We ran r2SCAN+rVV10 on Y7Te2 in Pnma and found that its magnetic moment is 0.05 μB per atom.